Calculated properties

* bare Mo(110) versus hydroxylated monoclinic ZrO2(-111), with 4.5 bridging OH per nm², initial uptake of MoCl5 after the inhibitor acetylacetone (enol) (100 Pa; a full layer wherever it stays), precursor at 10 Pa: transition-state theory on optB88-vdW//r2SCAN+rVV10 (no better than guessing on published processes) (remark: r2SCAN+rVV10 missed its lab check on sticking probabilities; first steps on ideal surfaces, not a film's selectivity; the limits are for a further step that takes 1 s or no time; this approach missed its lab check on selectivity; uptake on Mo(110) is rough; uptake on ZrO2 may be too high) lower limit of log10 of the uptake rate on Mo(110) over that on ZrO2 (250 °C) 4.8, lower limit of log10 of the uptake rate on Mo(110) over that on ZrO2 (400 °C) 0.6, lower limit of log10 of the uptake rate on Mo(110) over that on ZrO2 (550 °C) -2.0, upper limit of log10 of the uptake rate on Mo(110) over that on ZrO2 (250 °C) 17.8, upper limit of log10 of the uptake rate on Mo(110) over that on ZrO2 (400 °C) 13.1, upper limit of log10 of the uptake rate on Mo(110) over that on ZrO2 (550 °C) 10.6